Relaxed structures from a DFT study of the aqueous cleavage of the B-O bond of B(OH)2-OSi(OH)3 (a cluster model of borosilicate glass) by HF; 1 further explicit water

They can include metastable forms and fragments. Learned potentials proposed many of the starting structures.

The reactants' complex (1 B, 1 F, 8 H, 7 O and 1 Si atoms, singlet), relaxed in B3LYP-D4 in a continuum of water:
18
pbc="F F F"
O -0.812 -0.884 2.912
Si -0.091 -0.453 1.512
O 0.463 1.087 1.503
O 1.183 -1.425 1.255
O -1.278 -0.666 0.414
B -1.725 -0.26 -0.81
O -2.881 -0.76 -1.341
O -1.012 0.673 -1.53
F 2.872 -0.686 -0.703
O 1.68 1.108 -1.772
H -0.289 -0.871 3.727
H -0.168 1.819 1.566
H 1.833 -1.195 0.553
H -3.32 -1.402 -0.762
H -1.421 0.902 -2.379
H 2.372 0.091 -1.161
H 1.884 1.953 -1.339
H 0.709 0.97 -1.646

The products' complex (1 B, 1 F, 8 H, 7 O and 1 Si atoms, singlet), relaxed in B3LYP-D4 in a continuum of water:
18
pbc="F F F"
O 1.348 -0.515 -2.371
Si 1.239 -0.246 -0.765
O 1.395 1.343 -0.368
O -0.216 -0.597 -0.127
O 2.46 -1.167 -0.193
B -1.385 2.22 1.655
O -1.805 0.959 1.405
O -0.26 2.83 1.214
F -2.193 2.972 2.451
O -1.166 -3.043 -0.44
H 0.718 -0.079 -2.964
H 2.197 1.825 -0.621
H -0.598 -1.516 -0.236
H -1.209 0.412 0.834
H 0.324 2.281 0.64
H -1.769 -3.115 -1.197
H -1.685 -3.353 0.32
H 2.603 -1.211 0.764

An intermediate (1 B, 1 F, 8 H, 7 O and 1 Si atoms, singlet), relaxed in B3LYP-D4 in a continuum of water:
18
pbc="F F F"
O 1.705 1.319 2.267
Si 1.042 0.235 1.241
O 1.215 -1.191 2.025
O 1.832 0.246 -0.211
O -0.5 0.575 0.903
B -1.538 -0.256 0.359
O -1.147 -1.625 0.31
O -1.837 0.209 -1.124
F -2.769 -0.022 1.012
O 0.316 0.071 -2.485
H 1.907 2.209 1.944
H 0.601 -1.881 1.718
H 2.778 0.033 -0.237
H -1.849 -2.207 -0.011
H -0.997 0.182 -1.727
H -2.202 1.11 -1.174
H 0.463 0.842 -3.056
H 0.978 0.151 -1.756

An intermediate (1 B, 1 F, 8 H, 7 O and 1 Si atoms, singlet), relaxed in B3LYP-D4 in a continuum of water:
18
pbc="F F F"
O 1.237 1.081 -1.126
Si 1.46 0.234 0.289
O 1.993 -1.288 0.005
O 2.605 1.064 1.099
O 0.02 0.236 1.004
B -1.118 -0.671 0.857
O -0.752 -1.809 0.052
O -1.731 -1.047 2.095
F -2.161 0.145 0.072
O -1.186 1.491 -1.789
H 1.959 1.188 -1.765
H 1.24 -1.906 -0.098
H 3 0.675 1.894
H -1.399 -2.525 0.11
H -1.933 -0.276 2.643
H -1.659 0.94 -1.064
H -1.402 1.103 -2.658
H -0.174 1.367 -1.62

An intermediate (1 B, 1 F, 8 H, 7 O and 1 Si atoms, singlet), relaxed in B3LYP-D4 in a continuum of water:
18
pbc="F F F"
O -0.219 -1.979 -1.366
Si -1 -0.649 -0.866
O -2.291 -0.954 0.074
O -1.637 0.25 -2.057
O 0.164 0.237 -0.04
B 1.408 -0.453 0.817
O 0.84 -1.174 1.891
O 2.077 -1.339 -0.077
F 2.151 0.685 1.171
O -0.406 2.619 0.658
H 0.718 -2.025 -1.053
H -2.171 -1.488 0.874
H -1.078 0.525 -2.799
H 0.36 -0.603 2.507
H 2.641 -0.864 -0.705
H -0.127 3.262 -0.015
H -0.063 1.205 0.243
H -1.365 2.746 0.745
